At the WC level, the (11-20) surface of InGaP2 (P3m1, no. 156) (slab thickness = 10.0 Å) shows an ionization potential of 5.31 eV. According to LDA, the (0001) surface of Mn3Sn (P63/mmc) (6.5 Å film) (remark: doubtful: it includes the strain energy of another functional's geometry) has a surface energy per unit area of 1.93 J m⁻². According to LDA, the (11-20) surface of HfTiC (R3m, no. 160) (slab thickness = 7.9 Å) (remark: doubtful: it includes the strain energy of another functional's geometry) has a surface energy per unit area of 3.13 J m⁻². According to PET-MAD-S 1.6 (machine-learned potential), Hg2Zn3S4Se (Imm2, no. 44) has a minimum optical phonon frequency ω_min at the Γ point (imaginary modes negative) of 16.98 cm-1.